Simulation summary

Task: estimate the PET-OMAD-S (machine-learned potential) result for a neutral vacancy on the copper sublattice (V(Cu)) (next to 8 Ag and 4 Cu) in Ag5Cu3 [Cm, monoclinic] (32-atom host supercell, Cu-rich regime).
Answer: E_f 0.91 eV

Q: What does DFT (r2SCAN) give for Sr substituting for Rb in alpha-RbN3 [I4/mcm] (1 in 8) (remark: doubtful)?
A: The total spin magnetic moment of the cell is 0.000 Bohr magnetons and the maximum local spin moment is 0.000 Bohr magnetons.

Task: estimate the hybrid DFT (HSE06) result for HfTa4Ir5(110) [P4/mmm, tetragonal] (t_film = 8.1 Å).
Answer: E_vac − EF 4.47 eV

Task: estimate the hybrid DFT (HSE06) result for Ta substituting for W (next to 6 Te) in W2STe3 [P-3m1] (1 in 12).
Answer: calculated occupied-unoccupied gap 0.000 eV

Q: What does DFT-PBEsol give for TiCuGeSi(100) [P4/nmm, tetragonal] (t_film = 7.2 Å) (remark: doubtful)?
A: The electronic DOS in a window of about ±0.2 eV centered on the Fermi energy is 0.641 states/eV per atom.

Task: estimate the PET-OMat-S (machine-learned potential) result for ordered CaAuP0.5Sb0.5 [P3m1, trigonal] (remark: without LO-TO splitting).
Answer: ω_max(Γ) 200 1/cm

Q: What does DFT-PBEsol give for an oxygen atom occupying a fluorine lattice site (O(F)) (7-fold site) in SrAg6F8 [R-3, rhombohedral] (substituted fraction x = 1/24)?
A: The total spin magnetic moment of the cell is 1 Bohr magnetons and the maximum local spin moment is 0.240 Bohr magnetons.

Task: estimate the DFT (r2SCAN) result for Zr3FeAl3Si2(10-10) [P-62m, hexagonal] (t_film = 5.7 Å).
Answer: average nearest-neighbor distance ⟨dNN⟩ 2.534 Å, film thickness (nucleus to nucleus) 4.302 Å and minimum nearest-neighbour distance 2.483 Å

Task: estimate the hybrid DFT (HSE06) result for Ta4Pt5Zn(101) [P4/mmm, tetragonal] (t_film = 8.3 Å).
Answer: E_vac − EF 4.49 eV

Q: What does OFR2 give for a selenium atom occupying a bromine lattice site (Se(Br)) in Cs2TaBrI5 [I4mm, tetragonal] (substituted fraction x = 1/4) (remark: doubtful: it includes the strain energy of another functional's geometry)?
A: The substitutional energy is 0.33 eV.

Task: estimate the PET-OMat-S (machine-learned potential) result for ZrMoSi(100) [Pnma, orthorhombic] (t_film = 10.4 Å).
Answer: surface energy per unit area 2.64 J m-2

Q: What does DFT (r2SCAN) give for neutral antisite antimony on the gallium sublattice (Sb(Ga)) (3-fold site) in Ga2B5P6Sb [R3m, rhombohedral] (42-site supercell)?
A: The mean outward NN displacement Δr around the defect is 0.123 Å and the maximum host-atom displacement is 0.515 Å.

Task: estimate the PBEsol+DMFT result for a chromium atom occupying a niobium lattice site (Cr(Nb)) in ZrNbTe4 [P-3m1, trigonal] (substituted fraction x = 1/4).
Answer: max. long-lived d moment (PM state) 3.362 Bohr magnetons and highest instantaneous on-site magnetic moment of the d electrons 3.593 Bohr magnetons

Task: estimate the DFT (r2SCAN) result for a strontium atom occupying a barium lattice site (Sr(Ba)) (7-fold site) in Ba2MgAs2 [Cmc21, orthorhombic] (substituted fraction x = 1/12).
Answer: a 4.589 Å, b-axis lattice constant 17.42 Å, unit cell dimension c 8.115 Å, mean distance between the dopant and its 7 nearest neighbours 3.281 Å and lattice volume change on a per-atom basis -1.014 %

Task: estimate the r2SCAN+rVV10 result for the neutral zinc self-interstitial (Zn(i)) in Sc3Co2Zn3 [P-62m, hexagonal] (24-site supercell).
Answer: electronic DOS in a window of about ±0.4 eV centered on the Fermi energy 0.714 states/eV per atom

Task: estimate the DFT-PBEsol result for Nb2FeNiSn2 [I-42d, tetragonal].
Answer: single-crystal elastic constant C33 304.8 GPa, single-crystal elastic constant C44 69.28 GPa, ω_max(Γ) of the simulation cell 289.9 1/cm, Poisson's ratio (Hill) 0.293, speed of sound (longitudinal, polycrystalline) 5.634 km/s and transverse sound velocity vt of the polycrystalline aggregate 3.047 km/s